Calculations on K2Ag2Te3 (Cmcm) with r2SCAN+rVV10 yield a mean Bader basin volume (K) of 21.4 Å³, a mean Bader basin volume (Ag) of 22.0 Å³ and a mean Bader basin volume (Te) of 42.9 Å³.